Computed values

Calculations on Ga2BAs3 in P3m1 with HSE yield a theoretical Eg of 0.60 eV.